tetragonal TiNi2Al3 (P4/mmm, No. 123) by HSE06 -> calculated band-gap energy 0.00 eV
HP-Bi2O3 (P31c), +0.8% biaxial strain in the (0001) plane by HSE06 -> calculated band-gap energy 2.74 eV [experimental value: unstrained Bi2O3 (α, monoclinic, P21/c): band gap = 2.8 eV]
monoclinic Mg2Cd2STe3 (Cm, No. 8) by HSE06 -> calculated band-gap energy 2.06 eV
monoclinic SrY2Te4 (P2/m, No. 10) by r2SCANh -> calculated band-gap energy 1.53 eV
CaCu2SiAs (I4mm) by TM -> calculated band-gap energy 0.00 eV
S (P42/mnm) by HSE06+D3(BJ) -> calculated band-gap energy 0.00 eV [experimental value: S (Fddd): band gap = 2.5 eV]
BaSr2Zn3O6 (C2), at 1.5 GPa by PBEsol -> calculated band-gap energy 2.30 eV
La2InCu (Fm-3m) by HSE06 -> calculated band-gap energy 0.00 eV
trigonal AlInWO6 (P312, No. 149) by HSE06 -> calculated band-gap energy 3.76 eV
Pb2SiGe3 (P3m1) by HSE06 -> calculated band-gap energy 0.00 eV
tetragonal GeS2 (I-42d, No. 122) by HSE06 -> calculated band-gap energy 3.74 eV [experimental value: GeS2 (amorphous): optical gap = 3.15 eV]
AsPTe3 (P2/m) by PBEsol+D3 -> calculated band-gap energy 0.00 eV
half-Heusler TiPdGe, +1.5% (110) biaxial strain by revPBE0 -> calculated band-gap energy 1.50 eV
cubic ScHfRuFe (F-43m, No. 216) by r²SCAN -> calculated band-gap energy 0.00 eV
Ta2O5 (Pmmn) by DSH -> calculated band-gap energy 4.73 eV [experimental value: Ta2O5 (phase not stated): band gap = 3.85 eV (crystalline)]
rhombohedral La2NiTe (R-3m, No. 166) by HSE06 -> calculated band-gap energy 0.00 eV
NiSb2 (Fm-3m) by HSE06 -> calculated band-gap energy 0.00 eV
trigonal HfPt3S8 (P-3m1, No. 164) by HSE06 -> calculated band-gap energy 1.00 eV
tetragonal Sr2CaSnO (P4/mmm, No. 123) by r²SCAN -> calculated band-gap energy 0.00 eV
tetragonal ZrZnSn2 (P4/mmm, No. 123), at 1.5 gigapascals by HSE06 -> calculated band-gap energy 0.00 eV
monoclinic Na2Hf2O5 (C2/m, No. 12), +1.5% uniaxial deformation along [100] by PBEsol -> calculated band-gap energy 3.53 eV
rhombohedral LaRhNiZn (R3m, No. 160) by PBEsol -> calculated band-gap energy 0.00 eV
Mg3ZnO4 (Cmmm) by LDA -> calculated band-gap energy 3.63 eV
monoclinic Cu2CdSiS4 (Pc, No. 7), in the Cu2ZnSiS4 lattice by HSE12s -> calculated band-gap energy 3.06 eV [experimental value: unstrained Cu2CdSiS4 (wurtz-stannite, Pmn21): band gap = 2.45 eV (300 K, indirect)]